DFT results

* Sc in place of Al paired with Sc in place of Al at the 180° domain wall on (21-30) in wurtzite AlN, an IDB* with a kink every 2½ cells, whose step moves those kinks, charge 0, defect at (0.333, 0.667, 0) and (-0.333, 0.333, 0.5) of the non-polar parent's cell, one defect per 82 Å² of wall: HSE06 on r2SCAN+rVV10 geometries (remark: not checked against measurements) highest overall climb for the wall to pass the defect (easier direction) 1.095 eV, highest overall climb for the wall to pass the defect (harder direction) 1.095 eV, barrier for the same area of wall without the defect 1.011 eV
* Ru(0001), with a quarter layer of O in hcp hollows (2×2), surface Ru atom (bonded to 9 Ru, and to O of the adsorbate; 1.2 Å below the adsorbate-free surface's top heavy atom; one of 2 alike) beside intact adsorbed Hf(OMe)4, coverage 0.99 per nm²: PBEsol ΔSCF on r2SCAN+rVV10 geometries (remark: its lab check passed, but had no case like this) core-level Ru 3d5/2 binding energy (from the Fermi level, calibrated to one measured line) 279.82 eV, core-level Ru 3d5/2 binding-energy shift (relative to the substrate's own line) -0.18 eV
* bare (-111)-oriented monoclinic ZrO<sub>2</sub> surface, ordered monolayer of the sulfonic acid C8H18O3S (R-SO3H → RSO3* + H*, R = octyl, H* on a surface anion), 2.25 molecules per nm², 1 per cell: r2SCAN+rVV10 on rev-vdW-DF2 geometries (remark: not checked against measurements) reaction energy per molecule (from the uncoated surface and the gas, negative if favourable) -3.84 eV
* cleavage of the Ga–O bond in the Ga(OH)<sub>2</sub>(H<sub>2</sub>O)–OZn(OH)(H<sub>2</sub>O)<sub>2</sub> cluster (a model of In, Ga, Zn or Sn oxide, e.g. IGZO or ITO) by aqueous HF, 3 further explicit waters, etchant at 1 mol/L, a path on which the metal first binds the new group: PBE0-D3(BJ)/SMD//B3LYP-D4 (remark: this method missed its lab check; the change with temperature is unreliable; the metal has fewer neighbors than in many solids, so may react far more easily than its film; the metal may hold too few waters; ωB97M-V's barriers on metals are below measured ones; forms with a further bridge, which can be much lower, were left out) log10 of the Eyring rate per bond in s⁻¹ (80 °C, 1 mol/L of etchant) 8.1